Calculations on a phosphorus-for-sulfur substitution (site 3 of 4) in Cu5ZnS4Te2 [P3m1] (8.33% P substitution) with PBE+D4 yield a density of states within about 0.4 eV of the Fermi energy of 0.410 states/eV per atom.
Calculations on HfZr4Ta2N7 [C2/m] with PBE yield a density of states within about 0.4 eV of the Fermi energy of 0.344 states/eV per atom.
Calculations on ZrGeS3Se [P3m1] with PBE+D3(BJ) yield a density of states within about 0.4 eV of the Fermi energy of 0.135 states/eV per atom.
Calculations on SnPtSe4 [P-3m1] with r2SCAN yield a density of states within about 0.4 eV of the Fermi energy of 0.094 states/eV per atom.
Calculations on RbFe2Bi2 [I4/mmm] with AM05 yield a density of states within about 0.4 eV of the Fermi energy of 0.539 states/eV per atom, a spin polarisation of the electronic states near the Fermi level of -0.01 % and a largest local spin magnetic moment μ_spin of 2.287 Bohr magnetons.
With PBE, we obtain for a neutral iridium-on-tungsten antisite defect in IrWO5 [Amm2] (28-atom supercell) a density of states within about 0.4 eV of the Fermi energy of 0.304 states/eV per atom.
Calculations on the neutral platinum vacancy (site 2 of 3) in Pt3S2Se4 [P3m1] (36-atom supercell) with PBE+D3(BJ) yield a density of states within about 0.4 eV of the Fermi energy of 0.315 states/eV per atom.
With MS2, we obtain for a neutral copper interstitial in WSiC2 [P3m1] (36-atom supercell) a density of states within about 0.4 eV of the Fermi energy of 0.298 states/eV per atom.
Calculations on Ti5C2N3 [C2/m] with LDA yield a density of states within about 0.4 eV of the Fermi energy of 0.335 states/eV per atom.
With PBE, we obtain for a tin-for-antimony substitution (site 1 of 2) in Ga3AsSb2 [P3m1] (on 1 of 8 sublattice sites) a density of states within about 0.4 eV of the Fermi energy of 0.134 states/eV per atom.
Calculations on a neutral Al vacancy (site 3 of 3) in TiAl3O6 [R3] (40-atom cell) with rVV10 (remark: doubtful) yield a density of states within about 0.4 eV of the Fermi energy of 0.146 states/eV per atom and a spin polarisation of the electronic states near the Fermi level of 72.00 %.
Calculations on sodium on a lattice site in body-centered cubic Rb (on 1 of 32 sublattice sites) with PBE yield a density of states within about 0.4 eV of the Fermi energy of 0.895 states/eV per atom.